Simulation summary

[r²SCAN molecular dynamics] initially clean MgO(100) in which O is replaced by 2 F, 11.4 per square nanometre, recoil ejection of Mg from the surface, kick along the outward normal to the Mg atom, which has 5 Mg-F bonds to the surface and lies 0.45 Å below the highest atom, 1.41 nm² cell at 0 K, one trajectory after a recoil of 15.9 eV: Mg kinetic energy perpendicular to the surface at 4.84 fs = 15.21 eV, Mg kinetic energy perpendicular to the surface at 9.85 fs = 13.56 eV, Mg kinetic energy perpendicular to the surface at 14.33 fs = 11.35 eV, Mg kinetic energy perpendicular to the surface at 20.39 fs = 8.28 eV, Mg kinetic energy perpendicular to the surface at 27.55 fs = 5.84 eV, Mg kinetic energy perpendicular to the surface at 34.56 fs = 4.38 eV